Simulation summary

gas-phase ion-pair formation e⁻ + TiMeF2 → TiMeF⁺ + F⁻ + e⁻ | ωB97M-V//ωB97X-D3(BJ) (remark: not checked against measurements) | thermochemical threshold energy at 0 K 10.26 eV